Simulation summary

When a C atom (bonded to 2 O and C, and to C of the surface) of intact adsorbed acetic acid on adsorbate-free 4H-SiC(112̄0) surface (coverage 0.93 per nm²) is calculated with r²SCAN+rVV10 (remark: at best metastable, as a reacted form is lower), the C-O bond length (min) is 1.40 Å, the length of the longest carbon–oxygen bond is 1.45 Å, the length of the C–C bond is 1.51 Å, the C–C bond length to the surface is 1.59 Å and the height along the surface normal, measured from the adsorbate-free slab's topmost heavy atom is 1.4 Å.